With r2SCAN meta-GGA, we obtain for the neutral point defect B_i in ordered Ta0.5Nb0.5W2Mo in P-4m2 (32-atom cell, μ_i = μ_i(pure element)) a defect formation energy of 1.84 eV. Calculations on the neutral point defect Ag_Au in Mg2Au4AgZn in P4/mmm (32-atom cell, μ_i = μ_i(pure element)) with r2SCAN meta-GGA yield a defect formation energy of 0.44 eV.